At the DFT (PBEsol) level, a substitutional cadmium impurity at the lutetium site in fergusonite LuNbO4 (1 out of 4) shows a substitution energy of 8.66 eV. According to DFT (PBEsol), W substituting for Mo (next to 8 Ge and 2 Si) in MoGeSi in P4/mmm (1 in 8) has a density of states within about 0.4 eV of the Fermi level of 0.194 states/eV per atom. According to PET-OMat-S (machine-learned potential), La2PuB6C3 in R-3m (remark: not the ground state) has a volume of 12.4 Å³/atom. According to mBEEF, the (100) facet of TaIr in I4_1/amd (9.7 Å thick) has a work function of 4.57 eV. At the r2SCAN meta-GGA level, a substitutional nitrogen impurity at the sulfur site (site 2 of 4) in ordered Hf0.5Ti0.5SSe in P3m1 (1 out of 12) shows a calculated gap between filled and empty levels of 0.000 eV. At the HSE06 hybrid DFT level, the (001) facet of Cu2Al in I4_1/amd (11.1 Å thick) shows a density of states within about 0.2 eV of the Fermi level of 0.215 states/eV per atom. According to DFT (PBEsol), a neutral gold-on-bromine antisite defect in Ca2AuO2Br in R-3m (cell size N_atoms = 24) has a calculated widest gap near the Fermi level of 2.754 eV and a calculated gap between filled and empty levels of 2.754 eV. At the DFT-LDA level, Ag2CdSiS2Se2 in C2 shows a calculated widest gap near the Fermi level of 0.412 eV and a calculated gap between filled and empty levels of 0.412 eV. According to r2SCAN meta-GGA, a substitutional bromine impurity at the selenium site (next to 3 Ca and 3 La) in Ca2LaSe3 in P-3m1 (1 out of 12) has a density of states within about 0.4 eV of the Fermi level of 0.307 states/eV per atom. At the WC level, Hg substituting for Ga (next to 3 Pd, 2 Pt and 6 Ti) in Ti2PtPdGa2 in P-6m2 (25% Hg) shows a density of states within about 0.4 eV of the Fermi level of 0.646 states/eV per atom. At the rev-vdW-DF2 level, a neutral Zr-on-Nb antisite in ZrNbTe4 in C2/m (36-atom cell, from the pure elements) (remark: doubtful: it includes the strain energy of another functional's geometry) shows a formation energy of -1.60 eV. At the SOGGA level, Mg5In2Sn2 in C2/m (remark: doubtful: it includes the strain energy of another functional's geometry) shows a formation energy of -0.11 eV/atom. At the DFT-LDA level, CaPd2PAs in I4mm shows a density of states within about 0.4 eV of the Fermi level of 0.415 states/eV per atom. At the r2SCAN+D3(BJ) level, a two-dimensional crystal of KOsOBr4 in C2/m (2 layers thick) shows a work function of 6.60 eV. According to r2SCAN meta-GGA, a slab cut parallel to the (10-10) plane of YPt2Ga (~11 Å thick, indexed on the ordered crystal's axes, outermost Pt replaced by Ni) has a density of states within about 0.2 eV of the Fermi level of 0.547 states/eV per atom. According to HSE03, the (100) facet of Ca3Mg2Al7 in C2/m (9.2 Å thick) has a calculated band gap of 0.00 eV. According to HSE06 hybrid DFT, In3Al6B2C in C2/m has a volume of 17.4 Å³/atom. At the TM level, Hf6NiPd5Ga6 in P-6 (intermediate pair) (remark: doubtful: it includes the strain energy of another functional's geometry) shows an interaction energy of the pair (negative for attraction) of -0.032 eV. According to rev-vdW-DF2, a substitutional arsenic impurity at the tellurium site (site 2 of 2) in Ag2ZnSnSTe3 in Cm (1 out of 12) (remark: doubtful: it includes the strain energy of another functional's geometry) has a substitution energy of 0.60 eV. According to HSE06 hybrid DFT, the (11-20) surface of BaZrO3 in R-3c (5.9 Å film) has a surface energy of 1.00 J/m2. At the r2SCAN meta-GGA level, a substitutional silver impurity at the gold site in ScAuSnS2Se in Cmcm (1 out of 6) shows a lattice constant a of 3.874 Å, a lattice constant b of 14.21 Å, a lattice constant c of 10.25 Å, a mean distance from the doped site to its 2 nearest neighbours of 2.416 Å and a change in volume per atom of -0.093 %. According to DFT (PBEsol), the (010) facet of MnFe3Co in Imm2 (7.0 Å thick) (remark: doubtful) has a density of states within about 0.2 eV of the Fermi level of 1.431 states/eV per atom, a spin polarisation near the Fermi level of -13.91 % and a largest spin moment on one atom of 2.599 μB. At the HSE06 hybrid DFT level, a substitutional hafnium impurity at the gold site in B11 TiAu in P4/nmm (1 out of 16) shows a density of states within about 0.4 eV of the Fermi level of 0.474 states/eV per atom. According to HSE03, Mo2Rh5Co in Amm2 has a density of states within about 0.4 eV of the Fermi level of 0.531 states/eV per atom, a spin polarisation near the Fermi level of 6.80 % and a largest spin moment on one atom of 2.258 μB. According to PET-OMAD-S (machine-learned potential), a substitutional cadmium impurity at the niobium site in C15 NbCr2 in Fd-3m (1 out of 8) has a substitution energy of 1.12 eV. At the HSE06 hybrid DFT level, a slab cut parallel to the (11-20) plane of LiCrSe2 (~7 Å thick ({110} of the parent cubic lattice), outermost Li replaced by Cu) (remark: doubtful) shows a calculated band gap of 0.88 eV. At the r2SCAN meta-GGA level, Pb3SSeTe in Imm2 shows a lattice constant a of 4.393 Å, a lattice constant b of 6.271 Å and a lattice constant c of 13.21 Å. At the PBEsol+D3 level, a substitutional sulfur impurity at the tellurium site (site 5 of 5) in ordered Mg0.2Cd0.8Te in R3m (1 out of 20) shows a calculated widest gap near the Fermi level of 0.753 eV and a calculated gap between filled and empty levels of 0.753 eV. According to PET-MAD-S 1.6 (machine-learned potential), a substitutional tantalum impurity at the zirconium site (site 2 of 3) in Zr2S3 in P-31c (1 out of 16) has a substitution energy of 2.06 eV. According to HSE06+D3(BJ), a neutral Nb interstitial in NbMo2ReS8 in Imm2 (24-atom cell) has a calculated gap between filled and empty levels of 0.000 eV. At the DFT (PBEsol) level, Sn substituting for Ge in YFeGe in I4/mmm (1 in 10) shows a lattice constant a of 4.035 Å, a lattice constant c of 13.34 Å, a mean distance from the doped site to its 4 nearest neighbours of 2.593 Å and a change in volume per atom of 1.648 %. According to HSE06 hybrid DFT, the (010) facet of Li5ReN4 in Pmmn (10.0 Å thick) has a calculated band gap of 3.34 eV.